Computed values

| Compound | Symmetry | System | Theory | Remark | Result |
|---|---|---|---|---|---|
| Sr2Ru3O12 (strontium ruthenium oxide) | C2/c | - | DFT-r2SCAN | - | theoretical band gap 0.1 eV |
| Ti4AgGa7Al4 intermetallic | Immm | - | DFT-r2SCAN | - | density 6.06 g/cm³; energy above competing phases 32 meV/atom; cohesive energy 3.87 eV/atom; states at Fermi level 0.35 per eV per atom |
| ScC (scandium monocarbide) | Pnma | (210) face | DFT-r2SCAN | - | adsorption energy of whole H2 in r2SCAN -0.20 eV |
| CuAlSiTe4 | I-4 | - | derived from a search for surface states (r²SCAN+rVV10) | may differ on a face or cut of like energy; a learned potential puts a cut that couldn't be used 0.05 J/m² lower | share of the crystal's semilocal gap that the face keeps 0.00 % |
| Hf10Ga3PbSnC6 | P3m1 | - | DFT-PBEsol | - | volume 16 Å³ per atom |
| Ag3SbSe4 | I-42m | (110) face | r²SCAN+rVV10 | - | surface energy 0.4 J/m² |
| AcO (actinium oxide) | Fm-3m | He interstitial defect (He_i) | DFT-r2SCAN | - | binding energy of one added He atom -1.59 eV; volume that one added He atom takes up 6.8 Å³; change of the cell's net moment with one He atom added 0.00 μB |
| ordered Cu2Se2.5S0.5 | Pmmn | (100) face | DFT-r2SCAN | - | surface energy 0.3 J/m² |